Calculated properties

According to r²SCAN+rVV10, the etch step (*Si)(*SiH)SiBr2 → the surface without it + SiBr2(g) (SiBr2 leaving; once the site has reacted with 1 HBr) on Si(110), with one H on each top Si atom (1.25 nm² cell) has a zero-point correction to the reaction energy to the separated products of -0.06 eV.

According to r²SCAN+rVV10, the reaction O-H* + O-Cu(hfac)* → (O)2Cu* + Hhfac (later ligand exchange; following O-H* + Cu(hfac)2 → O-Cu(hfac)* + Hhfac; the grafted Cu is bonded to one O and one OH of the surface) on a-SiO2 with 4.1 OH/nm² (1.45 nm² cell) (remark: may be largely strain; one patch of a glass that a learned potential made) has a zero-point energy correction to the reaction energy to the separated products of 0.00 eV.